First-principles data

Q: What does DFT-r2SCAN give for Y₁₂ScC₇ [R3̄]?
A: The number of 4d electrons per yttrium atom in filled states is 1.9, the number of 3d electrons per scandium atom in filled states is 1.5, the number of 2p electrons per carbon atom in filled states is 3.4 and the carbon 2p band centre (filled states only, Fermi level at zero) is -1.81 eV.

Task: estimate the DFT-r2SCAN result for YScZn4 [Immm].
Answer: average Y Bader charge 1.61 e, average Sc Bader charge 1.54 e and average Zn Bader charge -0.79 e

Q: What does DFT-r2SCAN give for MgNi₃Al₂ [P4/mmm]?
A: The bare Drude plasma energy is 6.05 eV, the smallest principal value of unscreened ħω_p is 5.39 eV, the lowest plasmon energy ħω_pl is 16.87 eV, the localised surface plasmon Q factor (−ε1/ε2) for 633 nm light is 0.30, the αs (opaque sample) is 37 % and the VLT (10 nm film) is 39 %.

Task: estimate the r2SCAN+U result for EuNiF₅ [C2/c].
Answer: ΔEf -3.21 eV per atom